First-principles data

Task: estimate the MS-PBEl result for RbAgBr3 (space group I4/m).
Answer: electronic density of states near the Fermi level (within about 0.2 eV) 0.215 states/eV per atom

Q: What does HISS give for Cu3Se2 (space group R32) (at 4 GPa)?
A: The electronic density of states near the Fermi level (within about 0.2 eV) is 0.434 states/eV per atom.

Q: What does CAM-B3LYP give for CaFeAs2O6 (space group R3)?
A: The calculated energy gap is 4.2 eV.

Task: estimate the DFT-PBEsol result for Mg2ZnCdSeTe3 (space group Pm).
Answer: harmonic mean of the directional hole effective masses 0.361 m₀

Q: What does DFT-r2SCAN give for Pb5SO8 (space group P21/c) (-1% (001) biaxial strain) (remark: doubtful: the cell may not be fully relaxed)?
A: The calculated energy gap is 2.8 eV.

Q: What does G0W0+BSE give for ilmenite-type lithium metaniobate (+2.25% uniaxial deformation along [1-100], cell otherwise fixed)?
A: The binding energy Eb of the lowest-energy direct exciton is 0.990 eV, the optical gap (lowest bright exciton) is 5.344 eV and the refractive index n at 589 nm with electron-hole interaction is 2.102.
When unstrained LiNbO3 (R3c) is measured, the refractive index is 2.2 (average index).

Task: estimate the LDA (VWN) result for CaMgPF (space group P4/nmm).
Answer: calculated minimum direct energy gap 1.550 eV

Q: What does DFT-r2SCAN give for Ca4Bi4O8IBr3 (space group Cm) (remark: doubtful: the k-points may have missed a band edge, or a crossing of bands)?
A: The me* is 0.65 m₀.

Q: What does MACE-MPA-0 (machine-learned potential) give for Al4Pb (space group P-3m1)?
A: The elastic modulus C11 is 53.85 GPa, the elastic modulus C12 is 36.60 GPa, the elastic modulus C13 is 30.54 GPa, the elastic modulus C33 is 49.78 GPa and the elastic modulus C44 is -0.41 GPa.

Q: What does DFT-PBEsol give for YAsTe (space group Pnma)?
A: The volume per atom is 24 Å3/atom.

Task: estimate the DFT-PBEsol result for CsTiSe2 (space group C2/c) (-2% (100) biaxial strain).
Answer: volume per atom 33 Å3/atom

Q: What does HSE06+D3(BJ) give for C8H8Br4 (space group P21/c) (at 2 GPa)?
A: The lowest zone-center optical phonon frequency (negative if imaginary) is 36.57 cm^-1.